compound; symmetry; theory; result
ReNaCsS4; P2_1/m, no. 11; r2SCAN+rVV10; volume 27.8 A^3/atom
Mg30CoMnO32; P4/mmm; r2SCAN meta-GGA; "site-averaged Co spin moment (incl. induced contributions) 2.94 Bohr magnetons; site-averaged Mn spin moment (incl. induced contributions) 4.93 Bohr magnetons"
Ni4CaSbP2; P4/mmm, no. 123; r2SCAN meta-GGA; "R(450 nm) 37 %; R(550 nm) 44 %; R(633 nm) 46 %; R(650 nm) 45 %"
MgNaAsO4; Pnma, no. 62; r2SCAN meta-GGA; "As 4s orbital occupancy per atom 0.5; barycentre of the filled part of the As 4s band referenced to the valence band edge E_v -7.79 eV; As 4p orbital occupancy per atom 1.2; barycentre of the filled part of the As 4p band referenced to the valence band edge E_v -4.26 eV; O 2p orbital occupancy per atom 5.1; barycentre of the filled part of the O 2p band referenced to the valence band edge E_v -1.95 eV"
BiCuO2; Immm; r2SCAN meta-GGA; "average Bi Bader charge 1.88 e; average Cu Bader charge 0.57 e; average O Bader charge -1.22 e"
Sr2CrCO3F5; P2_1/c, no. 14; r2SCAN+U; heat of formation -3.19 eV atom⁻¹
PtTiP; P-62m, no. 189; r2SCAN meta-GGA; "Ti 3d partial density of states at the Fermi level per eV per Ti atom 1.48; Pt 5d partial density of states at the Fermi level per eV per Pt atom 0.19; P 3p partial density of states at the Fermi level per eV per P atom 0.074"
FeRu4Ir4; I4/mmm; r2SCAN meta-GGA; "imaginary part of the interband dielectric function at 3 eV 24; imaginary part of the interband dielectric function at 5 eV 6.6"
HfMoGa6; P4/mmm; r2SCAN meta-GGA; "free-carrier plasma frequency 3.09 eV; RMS Fermi velocity 4.19 ×10⁵ m/s; ρ_0λ product 24.6 ×10⁻¹⁶ Ω m²; ħω_p,min 2.68 eV; largest principal plasma frequency 3.27 eV; ρλ product along the best axis 22.9 ×10⁻¹⁶ Ω m²"
TiPuCl6; C2/m, no. 12; r2SCAN+U+rVV10 shifted to the HSE06 gap; "index of refraction for b-polarized light (589 nm) 1.84; refractive index at 589 nm at 30° to the c axis 1.98; index of refraction at 13° to the a-axis for a wavelength of 589 nm 2.02"
Bi3CaO6; R-3, no. 148; r2SCAN meta-GGA; "R(450 nm) 15 %; R(550 nm) 16 %; R(633 nm) 15 %; R(650 nm) 14 %"
Ni20Mg3B6; Fm-3m, no. 225; r2SCAN meta-GGA; "EFG tensor eigenvalue V_zz for B 0.10 ×10²¹ V/m²; asymmetry parameter η of the B EFG tensor 0.00; unsigned quadrupole coupling constant (QCC) of B 0.103 MHz; position of the highest-frequency peak in the boron NQR spectrum 0.051 MHz"